* TlPt2Se3 (R-3m): r2SCAN+rVV10 mean atomic volume 23.8 Å3/atom
* Ti3O3(BO3) (P6_3/m): DFT (PBE) formation energy -2.69 eV atom⁻¹
* Mg2AlSi2N5 (Cm), no spin: r2SCAN meta-GGA mean atomic volume 10.6 Å3/atom
* Sm3Lu3MoTe2 (Pnma): r2SCAN meta-GGA mean atomic volume 27.6 Å3/atom